Calculated properties

r2SCAN gives Cu4Si [I4/m, tetragonal] (+2.25% uniaxial deformation along [001], cell otherwise fixed) a mean nearest-neighbour distance of 2.461 Å, a shortest Cu–neighbor distance in the first coordination shell of 2.461 Å and a longest Cu–X distance (X = first-shell neighbor) of 2.600 Å.
PBEsol predicts that Ba2Ge5Pd2Si [Amm2, orthorhombic] (under +2.4% shear between [010] and [100]) has a mean nearest-neighbour distance of 2.673 Å, a shortest Pd–neighbor distance in the first coordination shell of 2.464 Å and a longest Pd–X distance (X = first-shell neighbor) of 2.554 Å.
r2SCAN predicts that hexagonal iron germanide ((10-10) biaxial strain, ε∥ = +3%, ε⊥ = 0) has a mean nearest-neighbour distance of 2.530 Å, a shortest Ge–neighbor distance in the first coordination shell of 2.512 Å and a longest Ge–X distance (X = first-shell neighbor) of 2.575 Å.
r2SCAN predicts that W4Rh [I4/m] (on the lattice of W4Ag) has a mean nearest-neighbour distance of 2.742 Å and an average distance from the Rh site to its 14 nearest neighbors of 2.952 Å.